A rhenium-for-zinc substitution (Re(Zn)) in indium gallium zinc oxide (ZnInGaO₄) (R3m) was studied in r²SCAN, where its distance from the Re atom to its nearest neighbour, O (charge +5) equals 1.76 Å, its displacement of the Re atom from the lattice site (charge +5) equals 0.04 Å, its distance from the Re atom to its nearest neighbour, O (charge +4) equals 1.77 Å, its displacement of the Re atom from the lattice site (charge +4) equals 0.08 Å, its distance from the Re atom to its nearest neighbour, O (charge +3) equals 1.86 Å and its displacement of the Re atom from the lattice site (charge +3) equals 0.12 Å.
the gas-phase dissociative electron attachment e⁻ + Mo(NtBu)2(NMe2) → Mo(NtBu)2⁻ + NMe2 was studied in ωB97M-V//ωB97X-D3(BJ) (remark: not checked against measurements), where its thermochemical threshold energy at 0 K equals 2.22 eV.
α-PbO2-type TiO2 with 1 Ba for Ti and 2 F for O in 16 formula units (lowest arrangement found, stress-free) was studied in HSE06 on r2SCAN+rVV10 geometries (remark: the same calculation in r2SCAN+rVV10 missed its lab check; the rutile cell is partly reconstructed; the rutile cell can't hold a distortion that may lower it; the α-PbO2-type cell is partly reconstructed; these methods wrongly put other TiO2 phases below rutile; the α-PbO2-type cell's phonons weren't tested), where its energy relative to the rutile phase equals -62.8 meV per formula unit.
The reaction [CHO2]* + Hf(NMe2)4 → NMe2* + [CHO2]Hf(NMe2)3 (Hf(NMe2)4 = tetrakis(dimethylamido)hafnium) at a full inhibitor layer of HCOOH (bound by HCOOH + NH2* → CHO2* + NH3; 4.3 per nm²), less one molecule per cell, on amorphous Si3N4 with 4.3 NH2 and 4.3 NH per nm² (1.16 nm² cell) was studied in ωB97M-V//r2SCAN+rVV10 (remark: not checked against measurements; its edge-sharing tetrahedra may be unusually reactive; one patch of a glass that a learned potential made; the slab has a lower form), where its reaction energy (from the separated reactants to the adsorbed products) equals -1.74 eV and its reaction energy (from the separated reactants to the separated products) equals -0.87 eV.
Within LAK on r2SCAN geometries, an In atom (bonded to 6 O; 3.72 Å from the defect) at interstitial H (charge -1; as H on metal; nearest metals In at 1.8 Å, In at 2.1 Å, In at 2.9 Å, In at 2.9 Å and In at 3.2 Å) in a-In–Ga–Zn–O with cation ratio In:Ga:Zn = 10:1:1 (remark: such values missed their lab check, which had only other elements; a learned potential made the glass; usually not the lowest form at this charge) is found to have a quadrupole coupling C_Q of ¹¹⁵In of -165 MHz.
vanadium disilicide (VSi₂) (P6₂22) was studied in PBEsol + defect scattering theory (remark: not checked against measurements; only the initial slope, as a whole at.% may add far less), where its residual resistivity per at.% of excess V (dilute limit, with V on Si's site as the compensating defect) equals 56.3 μΩ cm and its residual resistivity per at.% of excess Si (dilute limit, with V vacancy as the compensating defect) equals 94.6 μΩ cm.
Within ωB97M-V//ωB97X-D3(BJ), gaseous Cr(OH)2 (name: dihydroxochromium) is found to have a change in the cation's energy on relaxing from the neutral's geometry of -0.49 eV.
Within DD-PBE0 on HSE06 geometries, La on Hf's site next to interstitial H in monoclinic HfO2 (P21/c) (charge +1, spin 1/2, about C1 symmetry, nucleus: Hf with 7 O at 2.00 to 2.32 Å, 2.1 Å from the atom with the most spin) is found to have a net spin on the atom (in its Voronoi cell) of -0.013 electrons.
Within rev-vdW-DF2//r2SCAN+rVV10, an inhibitor layer of pivalic acid (bound by tBuCOOH → C5H9O2* + ½ H2) on clean Cu(111) surface (1.48 nm² cell) (remark: r2SCAN+rVV10 missed its lab check on layers' densities and losses) is found to have a saturation coverage (until sites run out or further molecules gain over 0.6 eV less than the first) of 3.4 molecules per nm².
A Cl atom (bonded to Ta; Cl-Ta 2.33 Å) of intact adsorbed TaCl5 on F/a-Al₂O₃ at 7.2 F atoms nm⁻² (coverage 0.90 per nm²) was studied in r2SCAN ΔSCF on r2SCAN+rVV10 geometries (remark: its lab check passed, but had no case like this; one small patch, and a learned potential made the glass; the surface is metastable, as it has a lower form; a bond of the surface opens), where its core-level Cl 2p3/2 binding energy (from the vacuum level of the adsorbate-free surface, calibrated to one measured line) equals 204.75 eV.
the fifth intermediate in the aqueous cleavage of the Si-N bond of Si(NH2)F2-NHSiH3 (a cluster model of silicon nitride) by water (helped by H3PO4) (3 further explicit waters, etchant at 1 mol/L, associative path; at this point: adduct) was studied in ωB97M-V/SMD//B3LYP-D4, where its Si-N Wiberg bond order (bond to the leaving group) equals 0.50, its intrinsic atomic orbital charge on the central Si equals 1.95 e, its intrinsic atomic orbital charge on the leaving N equals -0.94 e and its Si-O Wiberg bond order (new bond) equals 0.79.
the Ne–Pd pair (neutral atoms, isolated) (lowest electronic state found) was studied in scalar-relativistic r2SCAN, where its highest occupied orbital energy (1.1 Å apart) equals -4.89 eV, its highest occupied orbital energy (1.2 Å apart) equals -4.81 eV, its highest occupied orbital energy (1.3 Å apart) equals -4.72 eV, its highest occupied orbital energy (1.4 Å apart) equals -4.62 eV, its highest occupied orbital energy (1.5 Å apart) equals -4.50 eV and its highest occupied orbital energy (1.6 Å apart) equals -4.38 eV.
Within r2SCAN ΔSCF on r2SCAN+rVV10 geometries, a Si atom (in SiH3; bonded to 3 H, and to 3 Mo of the surface) of the adsorbed product of the step SiH3(NiPr2) → SiH3* + NiPr2* on clean Mo(110) surface (coverage 0.89 per nm²) (remark: not checked against measurements; the product may have lower forms) is found to have a core-level Si 2p3/2 binding-energy shift (relative to Si bonded to 3 H and N in gaseous SiH3(NiPr2), after adding the adsorbate-free surface's work function) of -2.07 eV, an initial-state part of the Si 2p3/2 shift (relative to Si bonded to 3 H and N in gaseous SiH3(NiPr2), after adding the adsorbate-free surface's work function) of 1.26 eV and a final-state (screening) part of the Si 2p3/2 shift (relative to Si bonded to 3 H and N in gaseous SiH3(NiPr2), after adding the adsorbate-free surface's work function) of -3.33 eV.
Within rev-vdW-DF2, Sn(NMe2)4 adsorbed on Ru(0001), with a full layer of H in fcc hollows (coverage 0.99 per nm², intact) (remark: not checked against measurements; at best metastable, as a reacted form is lower in r2SCAN+rVV10) is found to have an adsorption energy (negative if bound) of -0.87 eV.
Within LAK on r2SCAN geometries, an O atom (bonded to 4 In; 3.28 Å from the defect) at an O vacancy (charge +2; the missing O was bonded to 3 In and 1 Zn; nearest metals In at 2.1 Å, Zn at 2.5 Å, In at 2.6 Å, In at 2.6 Å and In at 3.5 Å) in amorphous oxide of In and Zn in the atomic ratio 1:1 (remark: such values missed their lab check; a learned potential made the glass; includes a lasting rearrangement of the glass) is found to have a quadrupole coupling C_Q of ¹⁷O of -2.30 MHz.
A step running parallel to [010] on Al-terminated (100) terraces of nickel monoaluminide (NiAl) (Pm-3m) (unreconstructed, one layer high, from the vicinal (401) surface with terraces 11.4 Å wide, second lowest-energy edge termination in PBEsol at midway chemical potentials, whose least coordinated atom is Al with 6 neighbours, with 0.5 more Al atoms per period than the crystal and its terraces would have, mean over the Ni atoms with 13 neighbours within 2.98 Å) was studied in PBEsol, where its outward displacement from the bulk site (normal to the vicinal surface) equals 0.08 Å, its mean change in its bond lengths from the bulk equals 0.9 % and its centre of its occupied d states (relative to the Fermi level) equals -2.33 eV.